Q: What does PBEsol+U give for O8 P2 Pb1 Ti1 (space group C2/m) (remark: doubtful)?
A: The hole effective mass mh* harmonically averaged over directions is 2.447 m_0.

Task: estimate the DFT-r2SCAN result for strontium orthogermanate (space group Fddd) (uniaxially strained by +1.6% along [100]).
Answer: average volume per atom 16.2 A^3/atom